Simulation summary

formula, space group, system, method, remark, result
a free-standing (100) film of 6 cation layers cut from β (C2/m) Ga2O3, -, "indexed on a 12.2 × 3.0 × 5.8 Å cell, 2×1 cell, bare, doped with 1 Si for Ga and 1 N for O per 35 Å² cell, dopants in the outermost cation layer", LDA on r2SCAN+rVV10 geometries, the same calculation in r2SCAN+rVV10 missed its lab check, segregation energy from the film's middle (negative if favorable) 0.117 eV per Si
zinc blende indium phosphide, "F-43m, #216", "P antisite on the In site next to Si replacing In, charge +2, spin 1/2, about Cs symmetry, nucleus: In with 4 P at 2.54 to 2.62 Å, 2.62 Å from the atom with the most spin, mean of 2 alike", r2SCAN on HSE06 geometries, -, net spin on the atom (in its Voronoi cell) 0.002 electrons
bare GaAs(110), -, "surface Ga atom (bonded to 3 As, and to N of the adsorbate; 0.2 Å below the adsorbate-free surface's top heavy atom; one of 2 alike) beside intact adsorbed Sn(NMe2)4, coverage 0.74 per nm²", r2SCAN ΔSCF on r2SCAN+rVV10 geometries, "its lab check passed, but had no case like this; partly dissociated, with a bond stretched by over 18%", core-level Ga 2p3/2 binding-energy shift (relative to the substrate's own line) -0.07 eV; initial-state part of the Ga 2p3/2 shift (relative to the substrate's own line) -0.32 eV; final-state (screening) part of the Ga 2p3/2 shift (relative to the substrate's own line) 0.25 eV
7-cation-layer free-standing (0001) slab of hexagonal wurtzite ZnO (P63mc), -, "2×2 cell, with 2 × (OH⁻ added on the positive face and H⁺ added on the negative face), doped with 2 N for O and 1 O vacancy per 36 Å² cell, dopants in the outermost cation layer at the polarization's negative face", r2SCAN+rVV10, not checked against measurements; sensitive to the arrangement of H, change on doping in the vacuum-level step (polarization's positive face minus polarization's negative face) -0.40 eV
amorphous SiO2 with 4.1 F/nm², -, "etch step (*O)SiF3 + CF3(g) → *O• + SiF3(CF3)(g) (CF3• breaking the last Si-O back bond, from the Si side; once the site has reacted with 2 HF), at a site where one Si atom starts bonded to F at 1.56, F at 1.57, F at 1.57, O at 1.60 Å, 1.45 nm² cell", rev-vdW-DF2//r2SCAN+rVV10, "r2SCAN+rVV10 missed its lab check on barriers; a lower path may exist; one patch of a glass that a learned potential made; one site of one small amorphous model; semilocal DFT tends to lower or remove radicals' barriers; the surface is metastable, as it has a lower form", activation barrier (from the adsorbed state) 2.69 eV; transition-state energy (relative to the separated reactants) 2.54 eV
wurtzite Zn0.67Mg0.33O with S on 8.33% of the anion sites, -, "stress-free, one quasi-random Zn32Mg16O44S4 cell", r2SCAN+rVV10, not checked against measurements, lattice constant a 3.282 Å; lattice constant c 5.244 Å
scandium nitride, "Fm-3m, #225", "in tension along [111], other stresses relaxed", r2SCAN, past the first instability in r2SCAN, "transverse strain (perpendicular to the load and to [1-10], at 40% tensile strain) -0.1 %; transverse strain (perpendicular to the load and to [1-10], at 42.5% tensile strain) 0.1 %; transverse strain (perpendicular to the load and to [1-10], at 45% tensile strain) -0.1 %"
"RuCp2 adsorbed on GaN(10-10), with one OH on each top Ga and one H on each top N", -, "coverage 1.01 per nm², intact", r2SCAN+rVV10, -, shortest nonbonded distance from adsorbate Ru to surface H 3.05 Å; largest change in Ru-C bond length on adsorption 0.014 Å
4H-SiC, P63mc, "Li on C's site, 4H polytype, quasi-cubic (k) C site, charge +1, Li relaxed off the site, like an interstitial beside a vacancy", r2SCAN, -, distance from Li to Si (the 3rd to 4th nearest Si among the neighbors of Li and of its starting site) 2.31 Å; stretching force constant between Li and Si (the 3rd to 4th nearest Si among the neighbors of Li and of its starting site) 4.1 eV/Å²; distance from Li to Si (the 5th nearest Si among the neighbors of Li and of its starting site) 2.34 Å; stretching force constant between Li and Si (the 5th nearest Si among the neighbors of Li and of its starting site) 3.6 eV/Å²; distance from Li to Si (the 6th nearest Si among the neighbors of Li and of its starting site) 2.36 Å; stretching force constant between Li and Si (the 6th nearest Si among the neighbors of Li and of its starting site) 3.9 eV/Å²
Ge–Si bond oxidation by aqueous H2O2/HF in the Ge(SiH3)2(OH)-SiH3 cluster model of SiGe, -, "3 further explicit waters, etchant at 1 mol/L, its parts already together, multistep oxidation", PBE0-D3(BJ)/SMD//B3LYP-D4, this method missed its lab check; the change with temperature is unreliable; ωB97M-V's barriers for Ge and SiGe are far above those from measured etch rates, "log10 of the Eyring rate per bond in s⁻¹ (80 °C, 1 mol/L of preassociated etchant) 0.0"
Cl:Si0.5Ge0.5(100)-(2×1) with both atoms of every dimer singly Cl-terminated, -, "C atom (in C4H10AlO; bonded to 3 H and C; one of 2 alike) of reacted AlMe2(OiPr) (split into C4H10AlClO (with Cl from the slab, with no bond to the surface) and CH3 (on Ge)), coverage 0.82 per nm²", HSE06 ΔSCF on r2SCAN+rVV10 geometries, not checked against measurements; one random arrangement of the alloy; other products may be lower, core-level C 1s binding-energy shift (relative to C bonded to 3 H and C in gaseous AlMe2(OiPr)) -0.78 eV
bare Co(0001) surface, -, "N atom (bonded to 3 H, and to Co of the surface) of intact adsorbed NH3, coverage 1.19 per nm²", r2SCAN+rVV10, -, bond length N-H 1.02 Å; bond length N-Co (to the surface) 2.09 Å; height above the adsorbate-free surface's top heavy atom 2.3 Å